Computed values

monoclinic ZrO2, oxygen-site arsenic, on the O site with 3 Zr neighbours at a mean 2.09 Å, net spin 0 μB at charge +7 and 1 μB at charge +6 by DFT (r2SCAN) (remark: it has rearranged away from the named sites; one charge is never the lowest (negative U); an unsure charge correction; this method missed its lab check) -> (7+/6+) defect level above the top of the valence band 1.42 eV, (7+/6+) defect level below the bottom of the conduction band 2.73 eV
zinc-blende ZnS in F-43m, vacancy of S, net spin 1 μB at charge -1 and 0 μB at charge -2 by HISS (remark: this method missed its lab check) -> (-/2-) defect level above the top of the valence band 3.47 eV, (-/2-) defect level below the bottom of the conduction band 0.45 eV
zinc-blende GaP, phosphorus-site silicon, net spin 1 μB at charge 0 and 0 μB at charge -1 by HISS (remark: this method missed its lab check) -> (0/-) defect level above the top of the valence band 0.28 eV, (0/-) defect level below the bottom of the conduction band 2.26 eV [measured: GaP (F-43m): defect level above the valence band 0.203 eV (for Si, acceptor, P site, optical or Hall); GaP (zincblende, F-43m): defect level above the valence band 0.21 eV (for Si, shallow acceptor, P site)]
h-BN in P6_3/mmc, boron-site lithium by hybrid DFT (HSE06) (remark: the host's gap may be too narrow) -> (+/0) defect level above the top of the valence band 0.31 eV, (+/0) defect level below the bottom of the conduction band 5.20 eV
MgZnSe2 in P-4m2, Ti on Zn's site, an ordered alloy by hybrid DFT (HSE06) (remark: less sure for a partly filled d or f shell; the host's gap may be too narrow; this method missed its lab check) -> (2+/+) defect level above the top of the valence band 0.51 eV, (2+/+) defect level below the bottom of the conduction band 2.43 eV, (+/0) defect level above the top of the valence band 1.75 eV, (+/0) defect level below the bottom of the conduction band 1.20 eV
zinc-blende CdTe in F-43m, cadmium-site niobium, net spin 1 μB at charge +2 and 2 μB at charge +1 by DFT (r2SCAN) (remark: one charge would lose its carrier to a band; this method missed its lab check) -> (2+/+) defect level above the top of the valence band -0.01 eV, (2+/+) defect level below the bottom of the conduction band 1.18 eV
diamond-cubic Ge in Fd-3m, S on Ge's site, in its lowest form at each charge by DD-r2SCAN -> (+/0) defect level above the top of the valence band 0.44 eV, pressure coefficient of the (+1/0) charge transition level with respect to the valence band edge -16 meV/GPa, d[EC − ε(+1/0)]/dP 65 meV/GPa [measured: Ge (Fd-3m): defect level below the conduction band 0.3 eV (for S, donor (+/0), substitutional)]
beta-Ga2O3 in C2/m, oxygen-site phosphorus, on the O site with 3 Ga neighbours at a mean 1.87 Å, net spin 1 μB at charge +2 and 0 μB at charge +1, in a metastable form at charge +2 by HISS (remark: one charge is never the lowest (negative U); this method missed its lab check) -> (2+/+) defect level above the top of the valence band 1.55 eV, (2+/+) defect level below the bottom of the conduction band 3.84 eV
ordered In0.25Al0.75As in P-43m, indium-site tin, an ordered alloy by G0W0@r2SCAN + r2SCAN relaxation energies (remark: not converged with the cell's size; not checked against measurements) -> (+/0) defect level above the top of the valence band 2.12 eV
Co_i in amorphous AlN, mean over cells' lowest sites by DD-PBE0 on r2SCAN geometries (remark: not checked against measurements; a learned potential made the glass) -> (2+/+) defect level above the top of the valence band 1.32 eV, (+/0) defect level above the top of the valence band 2.70 eV, (0/-) defect level above the top of the valence band 3.09 eV
A-La2O3, lanthanum-site carbon, net spin 3 μB at charge +4 and 2 μB at charge +3, in a metastable form at charge +3 by DD-r2SCAN (remark: it has rearranged away from the named sites; the same atoms are lower as another defect; the spin is unsure; the host itself traps this carrier about as well) -> (4+/3+) defect level above the top of the valence band 0.87 eV, (4+/3+) defect level below the bottom of the conduction band 5.16 eV
ordered AlSb0.75As0.25 in P-43m, arsenic-site selenium, an ordered alloy by HSE06 + a hydrogenic model with r2SCAN's band mass (remark: spin-orbit coupling matters here, and is left out; this method missed its lab check) -> (+/0) defect level above the top of the valence band 1.40 eV, (+/0) defect level below the bottom of the conduction band 0.02 eV
paratellurite (TeO2), tellurium-site lithium by DD-RSH-CAM (remark: the host's gap may be too wide) -> (-/3-) defect level above the top of the valence band 1.92 eV, (-/3-) defect level below the bottom of the conduction band 3.05 eV
interstitial oxygen in amorphous indium gallium zinc oxide (In:Ga:Zn = 2:1:2), at a site where it rests at charge 0 as a peroxide ion, with O bonded to Zn at 1.94 Å, Zn at 1.95 Å, and O bonded to Ga at 1.90 Å, Zn at 2.10 Å by HSE06 (relaxed in HSE06) (remark: a learned potential made the glass; not checked against measurements, and a related check on crystals missed; one site in one model; includes a lasting rearrangement of the glass) -> (0/2-) defect level above the top of the valence band 1.56 eV
cubic CaF2, platinum at an interstitial site by hybrid DFT (HSE06) (remark: a lower state may be missing; the guest may have taken a host atom's site; spin-orbit coupling matters here, and is left out; less sure for a partly filled d or f shell; a charge may not be stable; the carriers may be the host's own; the host's gap may be too narrow; this method missed its lab check) -> (4+/3+) defect level above the top of the valence band 2.12 eV, (4+/3+) defect level below the bottom of the conduction band 7.33 eV
ordered Mg0.5Zn0.5O in Pmc2_1, zinc-site bismuth, an ordered alloy by r2SCAN with HSE06 band edges (remark: spin-orbit coupling matters here, and is left out; an unsure finite-size correction; the host's gap may be too narrow) -> (2+/+) defect level above the top of the valence band 0.74 eV, (2+/+) defect level below the bottom of the conduction band 3.13 eV
wurtzite GaN in P6_3mc, gallium-site manganese next to gallium-site lithium, in its lowest form at each charge by hybrid DFT (HSE06) (remark: not checked against measurements) -> (-/2-) defect level above the top of the valence band 1.85 eV, pressure coefficient of the (-1/-2) charge transition level with respect to the valence band edge 17 meV/GPa, d[EC − ε(-1/-2)]/dP 21 meV/GPa
sapphire (Al2O3), aluminum-site tungsten, net spin 2 μB at charge -1 and 1 μB at charge -2 by DD-r2SCAN (remark: one charge is never the lowest (negative U); a lower state was found) -> (-/2-) defect level above the top of the valence band 9.41 eV, (-/2-) defect level below the bottom of the conduction band 0.74 eV
WO3 in P2_1/c, tungsten-site beryllium by r2SCAN with HSE06 band edges (remark: the carriers may be the host's own; a charge may not be stable; the host's gap is unsure; the carriers probably lie mostly on the host's atoms) -> (2+/+) defect level above the top of the valence band 0.41 eV, (2+/+) defect level below the bottom of the conduction band 2.70 eV
4H-SiC, carbon monovacancy next to a silicon-on-carbon antisite defect, in its lowest form at each charge by hybrid DFT (HSE06) (remark: not checked against measurements) -> (2+/+) defect level above the top of the valence band 1.26 eV, pressure coefficient of the (+2/+1) charge transition level with respect to the valence band edge -7 meV/GPa, d[EC − ε(+2/+1)]/dP 10 meV/GPa
As2Se3 in C2/m, arsenic-site potassium, on the 4i site with 3 Se neighbours at a mean 2.47 Å by hybrid DFT (HSE06) (remark: this method missed its lab check) -> (0/2-) defect level above the top of the valence band 0.28 eV, (0/2-) defect level below the bottom of the conduction band 0.74 eV
ZrSiO4 in I4_1/amd, silicon-site rhenium by hybrid DFT (HSE06) (remark: spin-orbit coupling matters here, and is left out; less sure for a partly filled d or f shell; an unsure finite-size correction; the carriers may be the host's own; a charge may not be stable; the host's gap may be too narrow) -> (3-/5-) defect level above the top of the valence band 5.80 eV, (3-/5-) defect level below the bottom of the conduction band 0.65 eV
1T-ZrS2 (monolayer, free-standing), defect: Pd adatom by dielectric-dependent range-separated hybrid r2SCAN (remark: depends on the cell's size; the defect holds the carrier little better than the perfect sheet does; such values missed their lab check) -> (2+/+) defect level above the top of the valence band 0.29 eV, (2+/+) defect level below the bottom of the conduction band 2.56 eV, (+2/+1) transition level referenced to vacuum -7.21 eV
cubic Dy2O3, dysprosium-site cadmium, on the 8a site with 6 O neighbours at a mean 2.28 Å by DD-RSH-CAM (remark: a charge may not be stable; the host's gap may be too wide; this method missed its lab check; 4f levels left out) -> (-/3-) defect level above the top of the valence band 6.52 eV, (-/3-) defect level below the bottom of the conduction band 0.21 eV
rhombohedral BaTiO3 in R3m, La on Ba's site by DD-RSH-CAM (remark: not converged with the cell's size; less sure for a partly filled d or f shell; this method missed its lab check) -> (+/0) defect level above the top of the valence band 3.99 eV, (+/0) defect level below the bottom of the conduction band 1.20 eV
Aurivillius-phase SrBi2Ta2O9 in Cmc2_1, palladium at an interstitial site by r2SCAN with HSE06 band edges (remark: a lower state may be missing; less sure for a partly filled d or f shell; a charge may not be stable; the host's gap is unsure) -> (4+/3+) defect level above the top of the valence band 1.15 eV, (4+/3+) defect level below the bottom of the conduction band 2.62 eV, (3+/2+) defect level above the top of the valence band 1.25 eV, (3+/2+) defect level below the bottom of the conduction band 2.52 eV, (2+/+) defect level above the top of the valence band 2.44 eV, (2+/+) defect level below the bottom of the conduction band 1.32 eV
B4 ZnO, oxygen-site arsenic, net spin 2 μB at charge +1 and 1 μB at charge 0 by DFT (r2SCAN) (remark: this method missed its lab check) -> (+/0) defect level above the top of the valence band 0.52 eV, (+/0) defect level below the bottom of the conduction band 0.74 eV
c-Si, platinum on a lattice site next to germanium on a lattice site, net spin 0 μB at charge +2 and 1 μB at charge +1 by hybrid DFT (HSE06) (remark: the pair isn't bound at some charges) -> (2+/+) defect level above the top of the valence band 0.08 eV, (2+/+) defect level below the bottom of the conduction band 1.06 eV
argutite (GeO2), germanium-site osmium, in its lowest form at each charge by hybrid DFT (HSE06) (remark: the spin is unsure; not checked against measurements) -> (2+/+) defect level above the top of the valence band 0.80 eV, pressure coefficient of the (+2/+1) charge transition level with respect to the valence band edge 2 meV/GPa, d[EC − ε(+2/+1)]/dP 50 meV/GPa
ordered AlSb0.125As0.875 in F-43m, aluminum-site potassium, an ordered alloy, on the 16e site with 4 As neighbours at a mean 2.48 Å by hybrid DFT (HSE06) -> (-/2-) defect level above the top of the valence band 1.18 eV, (-/2-) defect level below the bottom of the conduction band 0.48 eV
ordered Mg0.125Zn0.875Se in F-43m, magnesium-site carbon, an ordered alloy by hybrid DFT (HSE06) (remark: the host's gap may be too narrow) -> (2+/+) defect level above the top of the valence band 0.98 eV, (2+/+) defect level below the bottom of the conduction band 1.51 eV, (+/0) defect level above the top of the valence band 1.67 eV, (+/0) defect level below the bottom of the conduction band 0.83 eV
zircon-type HfSiO4, silicon-on-hafnium antisite defect next to oxygen-site fluorine, in its lowest form at each charge by DD-r2SCAN (remark: not checked against measurements) -> (+/0) defect level above the top of the valence band 5.43 eV, pressure coefficient of the (+1/0) charge transition level with respect to the valence band edge 54 meV/GPa, d[EC − ε(+1/0)]/dP -29 meV/GPa